Calculated properties

Task: estimate the r2SCAN on HSE06 geometries result for Ca on Al's site next to a vacancy of N in wurtzite AlN (P63mc) (charge -1, spin 1/2, about C1 symmetry, nucleus: N with 4 Al at 1.87 to 1.93 Å, 4.84 Å from the atom with the most spin) (remark: in a test radical the isotropic part was over 25% off the all-electron value).
Answer: a_iso(¹⁴N) 21.1 MHz and nitrogen-14 anisotropic hyperfine parameter (A∥ − a)/2 1.73 MHz